Sc-doped AlN in the planar-constrained layered hexagonal phase (33.3% cation substitution, dopants sequentially filling neighboring (0001) planes), stress-free, Al32Sc16N48 cell by DFT-LDA (remark: not checked against measurements) → energy difference from the wurtzite phase, E − E_wurtzite 25.0 meV per formula unit